r2SCAN meta-GGA run on ScTiN2 [R-3m] finished: mass density = 4.88 g/cc, energy relative to competing phases = -1 meV/atom, cohesive energy (E_coh) = 6.63 eV/atom